Simulation summary

| compound | space group | case | method | result |
|---|---|---|---|---|
| ZrNi₃Ga₂ | P6₃/mmc | (0001) slab | BEEF-vdW, on RPBE's structures | adsorption energy of H by BEEF-vdW -0.02 eV; adsorption energy of S by BEEF-vdW -1.56 eV; adsorption energy of H less that of S by BEEF-vdW 1.53 eV |
| Ca₃Ni₃Ga₈ | Immm | (001) slab, slab: large | BEEF-vdW, on RPBE's structures | adsorption energy of H by BEEF-vdW -0.19 eV; adsorption energy of CO by BEEF-vdW -0.58 eV; adsorption energy of H less that of CO by BEEF-vdW 0.39 eV |
| Mg2PdAg | P4/mmm | (001) surface, slab: large | BEEF-vdW, on RPBE's structures | adsorption energy of H by BEEF-vdW 0.01 eV; adsorption energy of CO by BEEF-vdW -0.47 eV; adsorption energy of H less that of CO by BEEF-vdW 0.48 eV |
| Zr₆GaC₄ | Cmcm | (001) slab | BEEF-vdW, on RPBE's structures | adsorption energy of H by BEEF-vdW -1.24 eV |
| TaBeB | P-6m2 | (10-11) surface | BEEF-vdW, on RPBE's structures | adsorption energy of H by BEEF-vdW -1.04 eV; adsorption energy of CO by BEEF-vdW -1.95 eV; adsorption energy of H less that of CO by BEEF-vdW 0.91 eV |
| HfTiC2 | R-3m | (10-14) surface | BEEF-vdW, on RPBE's structures | adsorption energy of H by BEEF-vdW -0.51 eV; adsorption energy of OH by BEEF-vdW -0.23 eV; adsorption energy of H less that of OH by BEEF-vdW -0.27 eV |
| CaF2-type nickel disilicide | - | (111) slab | BEEF-vdW, on RPBE's structures | adsorption energy of H by BEEF-vdW -0.18 eV; adsorption energy of CO by BEEF-vdW -0.08 eV; adsorption energy of H less that of CO by BEEF-vdW -0.10 eV |
| Nb₄ZnSi | P4/mcc | (100) slab | BEEF-vdW, on RPBE's structures | adsorption energy of H by BEEF-vdW -0.84 eV |
| TaV₃C | Pnma | (100) slab | BEEF-vdW, on RPBE's structures | adsorption energy of H by BEEF-vdW -1.15 eV |
| Au₆CdIn | Amm2 | (001) slab | BEEF-vdW, on RPBE's structures | adsorption energy of H by BEEF-vdW 0.53 eV; adsorption energy of O by BEEF-vdW 1.88 eV; adsorption energy of H less that of O by BEEF-vdW -1.35 eV |
| Mo3CoB3 | Cmcm | (130) surface | BEEF-vdW, on RPBE's structures | adsorption energy of H by BEEF-vdW -0.74 eV; adsorption energy of CO by BEEF-vdW -1.88 eV; adsorption energy of H less that of CO by BEEF-vdW 1.15 eV |
| PaPt3 | P63/mmc | (0001) surface, slab: large | BEEF-vdW, on RPBE's structures | adsorption energy of H by BEEF-vdW 0.00 eV; adsorption energy of S by BEEF-vdW -1.443 eV; adsorption energy of H less that of S by BEEF-vdW 1.44 eV |